Calculated properties

Q: What does r2SCAN ΔSCF on r2SCAN+rVV10 geometries give for a surface F atom (bonded to 2 Hf, and to Ti of the adsorbate; 1.7 Å below the adsorbate-free surface's top heavy atom) beside intact adsorbed TiCl4 on amorphous HfO2 with 6.7 F atoms/nm² (θ = 0.84 nm⁻²) (remark: its lab check passed, but had no case like this; one small patch, and a learned potential made the glass; the surface is metastable, as it has a lower form; a bond of the surface opens)?
A: The core-level F 1s binding energy (from the vacuum level of the adsorbate-free surface, calibrated to one measured line) is 690.94 eV.

Q: What does r2SCAN ΔSCF on r2SCAN+rVV10 geometries give for a surface F atom (bonded to Al; level with the adsorbate-free surface's top heavy atom; one of 3 alike) beside intact adsorbed ZrCl4 on AlN(0001) surface with three F atoms per four surface Al atoms (θ = 1.00 nm⁻²) (remark: its lab check passed, but had no case like this; the slab has an unscreened polarization field; the slab's own field lowers the top's lines by roughly 0.55 eV against the substrate's; a bond of the surface opens)?
A: The core-level F 1s binding energy (from the vacuum level of the adsorbate-free surface, calibrated to one measured line) is 690.16 eV.